Computed values

When Ba₂LaSnSe₅ (Cmc2₁) is calculated with r2SCAN+rVV10, the plasma frequency is 1.88 eV, the rms Fermi velocity is 8.29 ×10⁵ m/s, the resistivity times mean free path is 116 ×10⁻¹⁶ Ω m², the lowest plasma frequency is 0.05 eV, the highest plasma frequency is 3.25 eV and the resistivity times mean free path along best axis is 39.4 ×10⁻¹⁶ Ω m².